DFT results

r2SCAN+rVV10 run on free-standing ZrO2 slab (parent phase: polar orthorhombic Pca21, orientation: (010), cation layers: 6), polar axis ∥ c, biaxial strain ε = +1.5%, uncapped (remark: not checked against measurements; it may have no barrier to the lower form; only metastable) finished: effective coordination number in cation layer 1 (counted from the surface, mean of both faces) = 5.2, effective coordination number in cation layer 2 (counted from the surface, mean of both faces) = 6.8, effective coordination number in cation layer 3 (counted from the surface, mean of both faces) = 6.8
r2SCAN+rVV10 run on pristine iridium (111) substrate, surface Ir atom (bonded to 9 Ir, and to C of the adsorbate; 0.1 Å above the adsorbate-free surface's top heavy atom) beside intact adsorbed hexafluoroacetylacetone (enol), adsorption density 0.98 nm⁻² finished: shortest bond length Ir-Ir = 2.69 Å, longest bond length Ir-Ir = 2.80 Å, bond length Ir-C (to the adsorbate) = 2.15 Å
LAK ΔSCF on r2SCAN geometries run on amorphous InGaZnO4, In atom (neighbours O at 2.12, 2.17, 2.19, 2.31 and 2.63 Å; H at 1.78 Å; nearest metal Zn at 3.08 Å; 1.78 Å from the defect) at an O vacancy holding one H (charge +1; as H on metal; the missing O was bonded to 1 In, 1 Ga and 1 Zn; nearest metals In at 1.9 Å, Ga at 2.3 Å, Zn at 2.4 Å, In at 2.8 Å and In at 3.4 Å) (remark: not checked against measurements; a learned potential made the glass; without the cell's charged background, about 0.2 eV higher per unit of positive charge) finished: core-level In 3d binding-energy shift (relative to its element's mean in the defect-free film) = -0.05 eV
r2SCAN run on ZrHfO4 (space group Pc, No. 7), C–C defect pair (C_{O}–C_{O}), polar orthorhombic phase, Hf and Zr in alternate (001) planes, charge -2, on the O site with 2 Hf at 2.12 to 2.24 Å and 2 Zr at 2.15 to 2.26 Å and the O site with 2 Zr at 2.03 to 2.16 Å and 1 Hf at 2.13 Å, atom: Hf with 5 O at 2.04 to 2.20 Å and 2 C at 2.15 to 2.24 Å, 2.1 Å from the defect finished: Bader charge of Hf (ground state) = 2.43 e, change in the Bader charge of Hf (from the perfect crystal) = -0.23 e
DD-PBE0 run on F_O defect in a-In-Ga-Zn-O with a cation ratio of In:Ga:Zn = 5:1:6, at an O position whose bonds to Zn were 1.91, 1.93, 1.94 and 1.98 Å long before the defect was created (remark: a learned potential made the glass; not checked against measurements; one site in one model) finished: transition level below conduction band (+1/-1) = -0.24 eV
PBEsol on HSE06 geometries run on MgO, O-site P (P_{O}), charge +2, spin 1/2, about C2 symmetry, nucleus: O with 6 Mg at 2.09 to 2.20 Å, 2.81 Å from the atom with the most spin, mean of 2 alike (remark: this charge is never the stable one) finished: isotropic ¹⁷O hyperfine coupling a = -11.6 MHz, axial ¹⁷O hyperfine coupling b (A∥ = a + 2b) = -9.21 MHz, quadrupole coupling eQVzz/h of ¹⁷O = 1.07 MHz, net spin on the atom (in its Voronoi cell) = 0.059 electrons
HSE06 (partly with r2SCAN force constants) + T-matrix and Boltzmann transport run on zinc-blende GeSi (space group F-43m), Mn on Si's site, ordered model, neutral, 3 unpaired electrons, 1e20 defects/cm³ (remark: the same calculation in r2SCAN missed its lab check; leaves out scattering by the defect's spin or reorientation; rough, as its electronic state depends on the k-points; the real, disordered material conducts heat much less well) finished: mean phonon-defect scattering rate from the force-constant change alone (0.5 THz) = 0.17 ns⁻¹, mean phonon-defect scattering rate from the force-constant change alone (1 THz) = 4.0 ns⁻¹, mean phonon-defect scattering rate from the force-constant change alone (1.5 THz) = 55 ns⁻¹, mean phonon-defect scattering rate from the force-constant change alone (2 THz) = 270 ns⁻¹, mean phonon-defect scattering rate from the force-constant change alone (3 THz) = 110 ns⁻¹, mean phonon-defect scattering rate from the force-constant change alone (4 THz) = 89 ns⁻¹
transition-state theory on HSE06-D3(BJ)//r2SCAN+rVV10 run on a-HfO2 (6.7 OH nm⁻²) with coadsorbed MoF5* + F* from MoF6 (one surface O abstracted by Mo in the relaxed structure), H2 adsorbed, 1.19 nm² supercell (remark: not checked against measurements; one patch of a glass that a learned potential made; the precursor's own reaction is doubtful) finished: log10 of the rate constant of molecular desorption in s⁻¹ (450 °C) = 13.1
scalar-relativistic PBE0 run on isolated neutral Cr–Tl diatomic system, lowest-lying state found, unrestricted orbitals (remark: unlike r2SCAN's) finished: net number of unpaired spins (1.2 Å apart) = 3
r2SCAN run on amorphous 1:1:2 indium-gallium-zinc oxide, Ga atom (bonded to 4 O at 1.85 to 1.94 Å), sample 1, generated by quenching, no defect introduced (remark: such values missed their lab check; a learned potential made the glass) finished: quadrupole coupling C_Q of ⁷¹Ga = 15.1 MHz, field-gradient asymmetry η = 0.34
rev-vdW-DF2 run on clean Cu2O(111) surface, ordered monolayer of the sulfonic acid C4H10O3S (R-SO3H → RSO3* + H*, R = butyl, H* on a surface anion), 3.23 molecules/nm², 1 per cell (remark: this kind of calculation missed its lab check; such tilts were far too large; a non-stoichiometric surface may be more stable; includes a rearrangement of the surface) finished: tilt of the tails from the surface normal = 62 degrees
optB88-vdW//rev-vdW-DF2 run on the reaction CH2NH2* → CH2NH* + H* on Sc/Si-terminated ScSi(010) (axes c < a < b) (remark: not checked against measurements) finished: reaction energy (each species adsorbed separately) = -0.10 eV
r2SCAN run on amorphous indium-zinc oxide (1:3 In:Zn), H atom (neighbours Zn at 1.63 Å (which has 3 O), Zn at 1.86 Å (3 O), In at 2.30 Å (5 O); nearest O at 2.76 and 2.89 Å; H at 1.98 Å) at an O vacancy holding two H (charge +1; as two H on metals; the missing O was bonded to 1 In and 3 Zn; nearest metals Zn at 1.9 Å, Zn at 2.1 Å, Zn at 2.2 Å, In at 2.4 Å and Zn at 3.0 Å) (remark: a learned potential made the glass; the structure isn't a minimum in HSE06; this form is never the stable one in HSE06) finished: net s spin on the atom (in its PAW sphere) = 0.051 electrons
RPBE run on interstitial H at the coincidence interface of tetragonal MoSi2(110) with N-terminated TiN(111), area per solute 0.71 nm², supercell with 4:9 surface cells, rotation angle 0.1°, in-plane strains in TiN of 0.9% and 0.6% (remark: not checked against measurements; an idealized interface, with no sites tried inside the TiN) finished: segregation energy from an interstitial site in bulk MoSi2 (negative if bound) (most stable site) = -1.34 eV
rev-vdW-DF2 run on reaction Si2H6* + I* → SiH3SiH2* + HI* on Si-terminated ZrSi2(021) (axes c < a < b) (remark: not checked against measurements; a pose with a barely broken bond is lower) finished: reaction energy (each species adsorbed separately) = 0.56 eV
ωB97X-D3(BJ) run on gaseous GeMe2Et⁻, singlet, anion of: ethyldimethylgermanium finished: zero-point energy = 3.691 eV